Formula & Space group & Functional & Remark & Result \\
\hline
ErNa$_{2}$Te$_{4}$Y & P2/m & r²SCAN+rVV10 shifted to the HSE06 gap & 4f levels left out & calculated absorption edge offset above E$_{g}$ 1.07 eV; absorption threshold for vertical transitions at α = 10 μm⁻¹ 2.99 eV; direct-transition absorption coefficient α(589 nm) 0.0077 per μm; ideal solar cell efficiency for a 0.5 μm thick absorber with direct absorption only 3.8 % \\
Bi$_{2}$O$_{7}$Pb$_{2}$ & Cm & r2SCAN & - & distance between the nearest lead and oxygen atoms 2.13 angstrom; distance between the nearest bismuth and oxygen atoms 2.18 angstrom \\
Ir$_{2}$LaMg$_{2}$ & I4/mmm & r2SCAN & - & lightness (L*) 80; a* (CIELAB colour) 0.00; b* -1; CIELAB chroma C* 1 \\
Sb$_{4}$ScY$_{3}$ & P2/c & r²SCAN+rVV10 & - & V$_{zz}$ at the Sc nucleus -0.02 ×10²¹ V/m² \\